## beta-Ga₂O₃ (C2/m) containing 1.6×10²¹ selenium atoms per cubic centimeter in place of 4.17% of its gallium atoms, uncharged dopants in a regular array, each next to 4 oxygen atoms, r2SCAN lattice as before doping, mirror-only site symmetry, SOC ignored
TASK on r2SCAN geometries results
remark: not checked against measurements; another form is close in energy, and other methods may prefer it
computed mean energy of the lowest majority-spin impurity band in the gap (above the valence band edge): 0.70 eV
computed bottom of the lowest majority-spin impurity band in the gap (above the valence band edge): 0.41 eV
computed top of the lowest majority-spin impurity band in the gap (above the valence band edge): 0.80 eV
filling of the lowest majority-spin impurity band in the gap: 100 %
share on Se of the lowest majority-spin impurity band in the gap: 15 %
share on Se's neighbors of the lowest majority-spin impurity band in the gap: 66 %